crystal & symmetry & system & functional & remark & result & expt. \\
\hline
In₃AlAsP₂Sb & Ima2 & - & PET-MAD-S 1.6 (machine-learned potential) & - & shear modulus (Hill average) 27.46 GPa; Young's modulus (Hill average) 71.23 GPa; highest zone-centre vibration of the computed cell 389.3 cm⁻¹; energy of mixing from In3AlP3Sb and In3AlAs3Sb in the Amm2 structure 0.895 meV/atom; Poisson's ratio (Hill average) 0.297; Vickers hardness (empirical estimate) 4.146 GPa & - \\
B1 LaS & - & (001)-oriented surface, 14.5 Å thin film & DFT-PBEsol & - & work function 2.28 eV & LaS (phase not stated): work function 3.73 eV (1500 K, thermionic emission) \\
beta-NaFeO2-type MgSiN₂ & - & (010)-oriented surface, 12.9 Å thin film & PET-OMat-S+D3(BJ) (machine-learned potential) & - & surface energy 2.44 J/m2 & - \\
WMo₃N₄ & P6̄m2 & (112̄0)-oriented surface, 4.3 Å thin film & DFT-PBEsol & - & work function 4.16 eV & - \\
SrCa5SnGeO2 & Amm2 & - & SevenNet-0 (machine-learned potential) & - & bulk modulus 53 GPa & - \\
CdHgZn3S5 & R3m & (11-20) surface, 3.9 Å film & DFT-PBE & - & ionization energy 6.04 eV & - \\
HfZrC₂ & R3̄m & nitrogen substitutional on carbon, 1 out of 14 & AM05 & doubtful: it includes the strain energy of another functional's geometry & substitution energy -2.56 eV & - \\
4H diamond (C) & P63/mmc & (0001) surface, 8.3 Å film, hydrogen-capped & DFT-r2SCAN & - & surface energy relative to the bulk and H2 molecules -1.009 J/m² & - \\
GeSb2S2Te2 & R3m & - & rSCAN & doubtful: the gap is so narrow that the bands may be inverted & hole mass (harmonic mean over directions) 0.086 m_e & - \\
ZrCuSiAs & P4/nmm & (100)-oriented surface, 3.6 Å thin film & DFT-PBEsol & - & work function 4.76 eV & - \\
zinc-blende ZnO & - & neutral zinc monovacancy, simulation box of 32 atoms & DFT-PBE & doubtful: the moment doesn't fit the electron count, so bands are partly filled on this k-mesh & computed widest gap near the Fermi level 0.882 eV; computed gap between filled and empty levels 0.000 eV & undoped ZnO (zinc blende, F-43m): band gap 3.27 eV \\
PdTa₂S₄Te₂ & Cm & - & DFT-PBEsol & - & density of states within about 0.4 eV of the Fermi level 0.262 states/eV per atom & - \\
YAl₂N₃ & P3̄m1 & lead substitutional on aluminum, 1 out of 8 & WC & doubtful: it includes the strain energy of another functional's geometry & substitution energy 6.16 eV & - \\
alpha-Sn & Fd-3m & - & PET-OMat-S (machine-learned potential) & - & bulk modulus 34 GPa & bulk modulus 42.6 GPa (α (diamond cubic)) \\
Hg₂MgSeTe₂ & I4̄m2 & - & rSCAN & - & computed smallest direct gap 0.379 eV & - \\
Mg2Cd4Te5S & Cm & - & DFT-r2SCAN & - & computed band gap 1.57 eV & - \\
SrCdGeTe₄ & - & thin film exposing the (100) face, ca. 13 Å thick, in the ordered crystal's own setting, outermost Te sites occupied by Se & DFT (LDA) & - & computed smallest direct gap 0.667 eV & - \\
YNi₂B₂C & I4/mmm & - & PET-OMat-S (machine-learned potential) & - & formation energy -0.54 eV/atom & - \\
In₃GaAlP₅ & Imm2 & - & DFT-PBEsol & - & computed smallest direct gap 1.084 eV & - \\
TaSiC2 & P63mc & Sb substituting for Ta, 25% Sb & DFT (LDA) & - & density of states within about 0.4 eV of the Fermi level 0.259 states/eV per atom & - \\
CoNiTe2 & P-3m1 & - & DFT-PBE & - & lattice constant a 3.997 Å; lattice constant c 5.295 Å & - \\
PbSiO₃ & Pm3̄m & fluorine substitutional on oxygen, 1 out of 24 & DFT-r2SCAN & doubtful: it includes the strain energy of another functional's geometry & substitution energy 1.34 eV & - \\
NiAs-type PdSb & - & - & DFT-PBE & doubtful: it includes the strain energy of another functional's geometry & formation energy -0.38 eV/atom & - \\
InSe & R3m & ultrathin sheet, thickness 1 layer & SevenNet-l3i5+D3(BJ) (machine-learned potential) & - & cleavage energy 0.27 J/m2 & - \\
HfO₂ & - & thin film exposing the (010) face, roughly 8 Å in thickness, outermost Hf sites occupied by W & DFT-PBEsol & - & ionization energy 5.51 eV & - \\
MoSi₃C₄ & Cm & phosphorus substitutional on silicon (site 5 of 6), 1 out of 12 & DFT-PBEsol & - & density of states within about 0.4 eV of the Fermi level 0.259 states/eV per atom & - \\
Sc₃YAl₂N₆ & Cm & carbon substitutional on nitrogen (site 6 of 6), 16.7% C-doped & DFT-r2SCAN & - & lattice constant a 11.98 Å; lattice constant b 3.545 Å; lattice constant c 7.794 Å; mean distance from the doped site to its 5 nearest neighbours 2.314 Å; change in volume per atom 3.155 % & - \\
tetragonal WSi₂ & I4/mmm & (001)-oriented surface, 15.7 Å thin film & DFT-r2SCAN & - & density of states within about 0.2 eV of the Fermi level 0.272 states/eV per atom & - \\
In₃Ga₅Se₈ & Cm & ultrathin sheet, 2 monolayers & PBE+D3(BJ) & - & cleavage energy 0.32 J/m2 & - \\
Ni₃Au₂ & R3̄m & (101̄1)-oriented surface, 9.4 Å thin film & DFT-PBE & doubtful: it includes the strain energy of another functional's geometry & surface energy 1.43 J/m2 & - \\
In₃AlSb₄ & Cm & - & SevenNet-l3i5+D3(BJ) (machine-learned potential) & - & bulk modulus 44 GPa & - \\
Sr₂PdO₃ & Immm & neutral oxygen monovacancy (next to 1 Pd), (001) biaxial strain ε = +3.6%, 30-atom cell, relative to the pure elements & MS2 & doubtful: it includes the strain energy of another functional's geometry & formation energy 4.17 eV & - \\